Calculated properties

* 2H-aluminum nitride, Al-site Ta, charge -1, spin 3/2, about Cs symmetry, nucleus: Al with 4 N at 1.85 to 1.91 Å, 3.34 Å from the atom with the most spin: hybrid DFT (HSE06) (remark: sensitive to the k-mesh) ²⁷Al CQ -3.86 MHz, quadrupolar asymmetry parameter ηQ 0.79, site spin magnetisation (Voronoi-cell integration) 0.018 electrons, l = 0 projected spin population in the atom's PAW sphere 0.004 electrons, p contribution to the site's PAW-sphere spin magnetisation 0.005 electrons, d contribution to the site's PAW-sphere spin magnetisation 0.002 electrons